First-principles data

At the HSE06 level, BaMn2P2 [I4/mmm] shows a calculated E_gap of 1.0 eV.
At the r2SCAN level, SrCa(O2)2 [C2] shows a B0 of 86 GPa.
At the r2SCAN level, the W2Al (001) surface [I4/mmm] shows a specific surface energy of 2.4 J m-2.
According to r2SCAN, HoFe4Al8 [I4/mmm] (remark: 4f moments left out) has a net spin moment of 0.5 Bohr magnetons per atom.